DFT results

DFT (LDA) predicts that BBr3 (P63/m) (at 4 GPa) has a calculated band gap of 3.12 eV.